crystal	space group	case	theory	surface energy per unit area [J/m2]
La3Mg3Ni2Zn	P-62m	(11-20) surface, no spin	DFT (r2SCAN)	0.91